Computed values

Formula; Symmetry; System; Theory; Minimum eigenvalue of the acoustic tensor at 17.5% tensile strain [GPa]
gallium antimonide (GaSb); F-43m, cubic; pulled along [111] under a steady isostatic pressure of 4 GPa, otherwise free to deform, stress and strain zeroed after pressurization; r2SCAN; 8.3